transition-state theory on optB88-vdW//r²SCAN+rVV10 (no better than guessing on published processes) run on pristine Co(0001) against a methylated amorphous SiO2 model of SiOCH bearing 2.8 Si-CH3 and 1.4 OH groups per nm², initial uptake of bis(ethylcyclopentadienyl)ruthenium with no inhibitor, precursor partial pressure 10 Pa (remark: r2SCAN+rVV10 missed its lab check on sticking probabilities; first steps on ideal surfaces, not a film's selectivity; one patch of a glass that a learned potential made; the limits are for a further step that takes 1 s or no time; the slab may have a lower form; this approach missed its lab check on selectivity; uptake on Co(0001) may be too high; uptake on SiOCH may be too high) finished: lower estimate of log10 of the relative uptake rate, Co(0001) vs. SiOCH, at T = 150 °C = 14.3, upper bound for the uptake rate on Co(0001) relative to that on SiOCH, as log10, at 150 °C = 18.0